Calculated properties

We ran DFT (PBEsol) on I substituting for Se in MgAgSe2O6 in C2/m (1 in 6) and found that its substitution energy is 1.45 eV. When substitutional Au on the Ag site (AuAg) in Cs2AgNbS4 in P-1 (site fraction 1/4) is calculated with r2SCAN meta-GGA, the substitution energy is 0.39 eV. When Bi substituting for Te (site 2 of 2) in Ge6SSe3Te2 in P3m1 (1 in 6) is calculated with vdW-DF3-opt2 (remark: doubtful: it includes the strain energy of another functional's geometry), the substitution energy is 1.12 eV. We ran DFT-LDA on substitutional Pt on the In site (PtIn) in Ni3Sn-type Ti3In (site fraction 1/6) (remark: doubtful: it includes the strain energy of another functional's geometry) and found that its substitution energy is -0.73 eV. When substitutional Re on the W site (ReW) (next to 4 Mo and 4 W) in NbW2Mo in F-43m (site fraction 1/16) is calculated with TM (remark: doubtful: it includes the strain energy of another functional's geometry), the substitution energy is -0.20 eV. When substitutional N on the O site (NO) in Ca6In2O in Fm-3m (site fraction 1/4) is calculated with SevenNet-l3i5 (machine-learned potential), the substitution energy is 3.26 eV. When substitutional Sb on the Mg site (SbMg) in ordered Mg0.25Cd0.5Hg0.25S in Pm (site fraction 1/4) is calculated with r2SCAN meta-GGA, the substitution energy is 4.64 eV. We ran r2SCAN meta-GGA on Ca substituting for Sr in SrY2O4 in Cmcm (1 in 4) and found that its substitution energy is -0.06 eV.